DFT results

Task: estimate the r²SCAN+rVV10 result for a free-standing (110) film of 8 cation layers cut from monoclinic (P21/c) HfO2 (with 3 HCl taken up on each face per 38 Å² cell) (remark: not checked against measurements; some molecules are loosely bound and turn easily; sensitive to the arrangement of H).
Answer: d_7,8 (cation layers numbered from the higher-E_vac surface) 1.551 angstrom

Task: estimate the rev-vdW-DF2 result for CC(O)CHC(CF2)O adsorbed on Cu(111) (remark: this method missed its lab check).
Answer: E_f (vs. CH4(g), H2O(g), HF(g), H2(g)) 10.57 eV

Task: estimate the HSE06 result for the Va_O–Va_Ga pair in GaInO4Zn [P2/m, monoclinic] (Ga and Zn ordered in rows, charge 0, spin 1/2, on the O site with 2 Ga and 2 Zn at a mean 1.99 Å, about C1 symmetry, nucleus: O with 1 Ga at 1.88 Å and 1 Zn at 1.99 Å, with the most spin).
Answer: site-projected net spin of p character (PAW sphere) 0.667 electrons

Q: What does r²SCAN+rVV10 with HSE06 band edges + a hydrogenic model with r²SCAN's band mass give for a Hf_In center in zinc-blende InSb (remark: an unsure finite-size correction; spin-orbit coupling matters here, and is left out; less sure for a partly filled d or f shell; this method missed its lab check)?
A: The (+1/0) charge transition level above the VBM is 0.36 eV and the (+1/0) charge transition level below the CBM is 0.00 eV.

Task: estimate the transition-state theory on ωB97M-V//r²SCAN+rVV10 result for the reaction N-H* + Ru(EtCp)2 → N-Ru(EtCp)* + EtCpH (Ru(EtCp)2 = bis(ethylcyclopentadienyl)ruthenium) at a full inhibitor layer of acetic acid (bound by AcOH + NH2* → C2H3O2* + NH3; 4.3 per nm²), less one molecule per cell, on a-Si3N4 slab terminated by NH2 (4.3 nm⁻²) and NH (4.3 nm⁻²) (10 Pa gas pressure, 1.16 nm² cell) (remark: not checked against measurements; its edge-sharing tetrahedra may be unusually reactive; one patch of a glass that a learned potential made; the separated products may be too high; the slab has a lower form; with estimated vibrations).
Answer: Arrhenius activation energy for product desorption into the gas phase at 250 °C 1.30 eV and log10 k_des (k_des in s⁻¹) for the gaseous product at 250 °C 5.8

Q: What does PBEsol on HSE06 geometries give for the F_i–Pt_Si pair in diamond cubic Si (charge 0, spin 1/2, about Cs symmetry, nucleus: F with 2 Si at 1.72 to 1.85 Å, part of the defect, 3.04 Å from the atom with the most spin) (remark: not a gapped ground state in this method; sensitive to the k-mesh; rough, as it's sensitive to the k-mesh; in a test radical the isotropic part was over 25% off the all-electron value)?
A: The isotropic ¹⁹F hyperfine coupling constant is 32.7 MHz and the ¹⁹F dipolar hyperfine coupling T (A∥ = A_iso + 2T) is 0.40 MHz.

Task: estimate the r²SCAN+rVV10//rev-vdW-DF2 result for BHN(C(CH3)(NCH3))(CH3) on a (111)-oriented Ni surface (remark: the same calculation in rev-vdW-DF2 missed its lab check).
Answer: E_f (vs. BH3(g), NH3(g), CH4(g), H2(g)) 1.61 eV

Task: estimate the ωB97M-V//ωB97X-D3(BJ) result for the reaction CHF2CHF(g) + e⁻ → CHF2CF(g) + H⁻(g) (parent molecule: 1,2,2-trifluoroethyl radical) (remark: not checked against measurements).
Answer: thermodynamic threshold energy at 0 K 3.24 eV

Task: estimate the G0W0 from r²SCAN + r²SCAN relaxation energies result for a B_Y center in YAG (Al5O12Y3) (remark: the carriers may be the host's own; a charge may not be stable; the host's gap may be too narrow; not converged with the cell's size; not checked against measurements).
Answer: (-1/-2) charge transition level above the VBM 6.38 eV

Task: estimate the rev-vdW-DF2 result for CHOH_ads → COH_ads + H_ads on aluminum-terminated Al3Ta(110).
Answer: C-H bond length in the transition state (breaking bond) 1.98 angstrom, modulus of the imaginary harmonic frequency of the transition structure on a rigid slab 384 cm⁻¹, Q_ads^TS (Bader, net) -1.61 e and ZPE correction to Ea,fwd -0.15 eV

Task: estimate the r²SCAN+rVV10 result for polar orthorhombic (Pca21) HfO2 with Ce on 12.5% of the cation sites, with the dopants filling adjacent cation planes in turn, normal to the polar phase's b axis (stress-free, Hf28Ce4O64 cell, single domain, axis 1 the long one and 3 along the polarization as counted from fluorite) (remark: not checked against measurements).
Answer: C11 377 GPa, C22 400 GPa, C33 386 GPa, C23 138 GPa, C13 122 GPa and C12 151 GPa

Q: What does r²SCAN on r²SCAN+rVV10 geometries give for a C atom (bonded to H and 2 C; C-C 1.35 to 1.46 Å; the lower in binding energy of 2 such) of gaseous 1-methylcyclopentadiene (MeCpH) (isolated molecule)?
A: The ground-state q_Bader(C) is 0.04 e and the final-state partial charge on C from Bader analysis, including the charge of the core hole is -1.23 e.

Q: What does HSE06 ΔSCF on r²SCAN geometries give for an O atom (neighbours Zn at 1.89 Å (which has 4 O), Zn at 2.07 Å (5 O), In at 2.10 Å (6 O), In at 2.42 Å (6 O); 2.61 Å from the defect) at interstitial H (charge -1; as H on metal; nearest metals Zn at 1.6 Å, Zn at 1.9 Å, In at 2.9 Å, Zn at 3.0 Å and Zn at 3.0 Å) in a-InZnO (In:Zn = 1:3) (remark: not checked against measurements; a learned potential made the glass; usually not the lowest form at this charge; without the cell's charged background, about 0.2 eV higher per unit of positive charge)?
A: The O 1s core-level shift (CLS) from the mean O binding energy in the pristine film is -0.75 eV.

Task: estimate the RPBE//rev-vdW-DF2 result for the reaction cyclo[CCCHCHCH]* → CHCHCCCH* on Co/Si-terminated CoSi(100) precovered with 16.2 Si per nm² (A = 1.17 nm²) (remark: the surface itself rearranges; the layer rearranges into a lower form than its reference; the barrier may be far too high, as the path may not begin at the reactant's lowest pose; the layer is metastable).
Answer: activation energy from the adsorbed reactant 3.19 eV

Q: What does r²SCAN+rVV10//rev-vdW-DF2 give for the reaction Ru(C6H6)(tmm)(g) + 8 H2O(g) → Ru(s) + C6H6(g) + 4 CO2(g) + 11 H2(g) (tmm: trimethylenemethane) (remark: this method missed its lab check, putting depositions too far uphill)?
A: The electronic reaction energy ΔEr is 2.94 eV, the reaction free energy at 200 °C with each gas at 1 bar is -2.61 eV, the reaction free energy at 300 °C with each gas at 1 bar is -3.37 eV and the reaction free energy at 400 °C with each gas at 1 bar is -4.15 eV.

Q: What does rev-vdW-DF2 give for the reaction Ir(EtCp)(cod)(g) + 1/2 Si2Cl6(g) + 4 H2(g) → IrSi(s) + cyclo[C(CHCH3)CHCHCHCH](g) + 2 C2H4(g) + C2H2(g) + 2 CH4(g) + 3 HCl(g) (cod: 1,5-cyclooctadiene) (remark: this method missed its lab check, putting depositions too far uphill)?
A: The electronic reaction energy ΔEr is 2.95 eV, the reaction free energy at 200 °C with each gas at 1 bar is -0.36 eV, the reaction free energy at 300 °C with each gas at 1 bar is -1.05 eV and the reaction free energy at 400 °C with each gas at 1 bar is -1.73 eV.